First-principles data

We ran SOGGA11 on monoclinic HfO6Sr2Zr [C2/m] and found that its electron effective mass is 0.62 m₀.
We ran r²SCAN on hexagonal AgGaU [P63/mmc] and found that its E_f is -0.16 eV atom⁻¹.
We ran HSE06 on tetragonal AlHf2NbO8 [I-4m2] (biaxial ε_∥ = -0.8%, (001) plane) and found that its lattice parameter a is 6.648 Å, its c-axis length is 6.412 Å, its ρ is 7.089 g/cc, its mean distance to the closest neighbouring atom is 1.832 Å, its minimum first-shell distance around O is 1.761 Å and its d_max from O to its first coordination shell is 1.808 Å.
When orthorhombic LaNi6Pt4Y [Immm] (non-spin-polarized) is calculated with PBEsol, the volume per atom is 15.4 Å3/atom.
When orthorhombic BeHg2SeTe2 [Imm2] is calculated with r²SCAN, the E_f is -0.28 eV atom⁻¹.
When trigonal As2CaCu2Sr [P-3m1] is calculated with PBEsol, the D(E) averaged from about 0.2 eV below to about 0.2 eV above E_F is 0.119 states/eV per atom.
When trigonal Ag5Pt2Rh [P3m1] (same cell size and shape as Fe5RhPt2) is calculated with PBEsol+DMFT, the computed VBM–CBM gap is 0.00 eV.
When trigonal MgO2Zn [P3m1] (-1.5% [11-20] uniaxial strain) is calculated with r²SCAN, the ΔE vs. the undeformed cell is 1.085 meV/atom and the tension-positive uniaxial stress is -1.893 GPa.
When hexagonal AgSnSr [P-6m2] is calculated with HSE03, the D(E) averaged from about 0.2 eV below to about 0.2 eV above E_F is 0.204 states/eV per atom.
When CdPbSSe [R3m] is calculated with LDA, the volume per atom is 29.7 Å3/atom.
We ran LDA on hexagonal CFe2Ga [P63/mmc] (remark: not the ground state) and found that its D(E) averaged from about 0.2 eV below to about 0.2 eV above E_F is 0.987 states/eV per atom, its spin polarization P close to the Fermi level is -45.13 % and its maximum site-projected spin moment is 0.875 μ_B.
We ran PBEsol on rock-salt NY (remark: without LO-TO splitting) and found that its top zone-centre optical mode is 191 cm⁻¹.